Simulation summary

Compound; Space group; Case; Method; Remark; Energy of formation [eV]
ordered Sn0.1Si0.4Ge0.5; I-4; neutral hydrogen interstitial, 40-atom simulation cell, with respect to the elemental phases; LDA; doubtful: it includes the strain energy of another functional's geometry; 1.11
ScRuFe2O6; R3; neutral iron on the scandium site, 40-atom simulation cell, with respect to the elemental phases; GGA-PBE; doubtful; 5.36